Calculated properties

## AgFe2GaTe4 (space group C2)
PBEsol+DMFT results
largest lasting moment of a d shell in the paramagnet: 2.741 μB
largest instantaneous moment of a d shell: 2.874 μB

## trigonal AlInCr2O8 (space group P-3m1)
HSE06 results
calculated band gap: 2.16 eV

## trigonal CdLaAu2Zn2 (space group P-3m1), +2.25% [11-20] uniaxial strain
HSE06 results
density of states within about 0.2 eV of the Fermi level: 0.436 states/eV per atom
energy relative to the unstrained cell: 3.080 meV/atom
uniaxial stress, positive in tension: 1.988 GPa

## tetragonal LuMn2Ge2 (space group I4/mmm)
SCAN+rVV10 results
magnetic moment: 1.43 μB/atom